Within HSEsol, Ni2Si [I4/mmm] is found to have a density of states within about 0.4 eV of the Fermi level of 0.393 states/eV per atom.
Within HISS, the point defect Ca$_{i}^{×}$ in Ca$_6$RhPt [Amm2, No. 38] (24-atom cell) is found to have a density of states within about 0.4 eV of the Fermi level of 0.495 states/eV per atom.
The point defect Ru$_{Mg}^{×}$ in MgTaRuCo [F$\bar{4}$3m, No. 216] (32-atom cell) was studied in rVV10, where its density of states within about 0.4 eV of the Fermi level equals 0.495 states/eV per atom, its spin polarisation near the Fermi level equals 6.60 %, its net spin moment of the cell equals 2.675 μB and its largest spin moment on one atom equals 0.603 μB.
Within optPBE-vdW, the point defect Fe$_{Ni}^{×}$ in Fe$_2$CoNi [Cm, No. 8] (36-atom cell) is found to have a density of states within about 0.4 eV of the Fermi level of 1.240 states/eV per atom, a spin polarisation near the Fermi level of -41.22 %, a net spin moment of the cell of 67.11 μB and a largest spin moment on one atom of 2.673 μB.